{"compound": "amorphous form of InGaZnO4", "system": "O atom (bonded to 1 Ga and 3 Zn; 3.89 Å from the defect) at interstitial H (charge -1; as a hydroxyl; nearest metals Zn at 2.4 Å, Zn at 2.4 Å, Zn at 2.5 Å, In at 2.7 Å and Ga at 2.8 Å)", "method": "r2SCAN", "remark": "such values missed their lab check; a learned potential made the glass; metals trap two of the electrons, and in HSE06 such forms are almost never as stable as charge +1; includes a lasting rearrangement of the glass", "quadrupole coupling C_Q of ¹⁷O [MHz]": -3.12, "field-gradient asymmetry η": 0.69}